First-principles data

Calculations on the potassium scandium telluride KSc3Te4 in R-3m with r2SCAN yield a cell volume per atom of 29.2 A^3/atom.
Calculations on the lithium copper manganese telluride LiCu2Mn6Te9 in Pmmn with r2SCAN yield a theoretical density of 5.22 g/cm³, an energy relative to competing phases of 65 meV atom⁻¹, a cohesive energy of 3.19 eV atom⁻¹ and a density of states at the Fermi level of 0.35 per eV per atom.
With Boltzmann equation in r2SCAN+rVV10, we obtain for W3BS8 in Pmc2_1 (temperature: 300) an average phonon linewidth-to-frequency ratio at 300 K from the Boltzmann transport equation with r2SCAN of 1.00 % and an off-diagonal fraction κOD/κL at 300 K (BTE, r2SCAN) of 9.00 %.
Calculations on GeSiB31As31 in R3m with HSE06 yield a heat of formation of -0.08 eV atom⁻¹.
Calculations on Sr3CaB8O16 in P2 with r2SCAN yield an energy relative to competing phases of 6 meV atom⁻¹.
Calculations on Hf4C3 in R-3m with r2SCAN yield a cell volume per atom of 14.2 A^3/atom.
With r2SCAN+rVV10, we obtain for RbAgSiTe3 in P2_13 a heat of formation of -0.37 eV atom⁻¹.
With r2SCAN, we obtain for intermetallic NbBi in P4/nmm a heat of formation of -0.05 eV atom⁻¹.